Computed values

compound & system & theory & remark & log10 of the diffusion prefactor in cm²/s (charge +1, 100 to 400 °C) \\
\hline
interstitial H in amorphous In-Ga-Zn oxide (In:Ga:Zn = 1:3:6) & 154-atom sample no. 1 & HSE06 + transition-state theory with r2SCAN prefactors & a learned potential made the glass; the activation energy is too high, to judge by measurements & -1.6 \\
interstitial H in amorphous In-Ga oxide (In:Ga = 3:1) & 180-atom sample no. 8 & r2SCAN + transition-state theory & a learned potential made the glass; the activation energy is too high, to judge by measurements & -1.3 \\
H_i in amorphous InGaZnO$_4$ & 168-atom cell, configuration 1 & HSE06 (relaxed in HSE06) + transition-state theory with r2SCAN prefactors & a learned potential made the glass; the activation energy is too high, to judge by measurements & -0.5 \\
H_i in amorphous In$_2$O$_3$ & 180-atom cell, configuration 5 & HSE06 (relaxed in HSE06) + transition-state theory with r2SCAN prefactors & a learned potential made the glass; the activation energy is too high, to judge by measurements & -1.2 \\
H interstitial in 3:2:1 (In:Ga:Zn) amorphous In-Ga-Zn oxide & 174-atom cell, configuration 3 & HSE06 (relaxed in HSE06) + transition-state theory with r2SCAN prefactors & a learned potential made the glass; the activation energy is too high, to judge by measurements & -0.1 \\